Within RPBE//rev-vdW-DF2, *CH2CHCHCHO → *CH2CHCHCO + *H over Ru(0001) (remark: not checked against measurements) is found to have a reaction energy relative to isolated adsorbed species, without coadsorbate interactions of -0.30 eV.